DFT results

We ran r2SCAN+rVV10//rev-vdW-DF2 on SiH$_4$ on the (321) surface of molybdenum precovered with 3.6 N(CH$_3$)$_2$ species per nm² (1.11 nm² cell) (remark: the same calculation in rev-vdW-DF2 missed its lab check on clean surfaces; an adsorbed state may be short-lived; only a state on top of the layer, and a chemisorbed one may have been missed; it may split as it lands) and found that its adsorption energy (negative if bound) is -0.21 eV.